DFT results

crystal; space group; case; lab value; functional; remark; net moment [μB per atom]
rock-salt americium monophosphide; -; -; -; PBEsol+SOC; -; 2.80
Hf4VSSe9; P3m1; -; -; vdW-DF2; -; 0.07
CaFeF5; Immm; -; -; HSE06; -; 0.00
Mn4FeNi3; Pmmm; -; -; r²SCAN; -; 2.22
V3MnGa2C2; P-6m2; -; -; r²SCAN; -; 0.35
C6H23N3NiO7Te; P-1; -; -; HSE06; -; 0.05
HfFe4Al; F-43m; spins parallel; -; HSE06; -; 1.37
InFeGaF6; C2; 90° spiral spin structure; -; HISS; -; 0.00
YCrGa5; P4/mmm; in the ferromagnetic phase; -; PBEsol; -; 0.33
Heusler NbCo2Al; Fm-3m; -; saturation moment per atom = 0.338 μB (at 4.2 or 5 K); PBEsol; doubtful: the smearing may have much effect on the result; 0.50
Ce2CN2O2; P-3m1; constrained to the Sm2CN2O2 lattice; -; PBEsol+SOC; -; 0.27
TiNiCo6; P4/mmm; P4/mmm atomic arrangement with 33% mixed pairs; -; N12; -; 1.01